Computed values

polar orthorhombic (Pca21) ZrO2 with Ge on 6.25% of the cation sites and Ce on 6.25% of the cation sites, stress-free, one quasi-random Zr28Ge2Ce2O64 cell, single domain, axis 1 the long one and 3 along the polarization as counted from fluorite | DFT-HSE06 (remark: not checked against measurements; the polar phase is strongly distorted) | C11: 244 GPa | C22: 361 GPa | C33: 384 GPa | C23: 130 GPa | C13: 85 GPa | C12: 100 GPa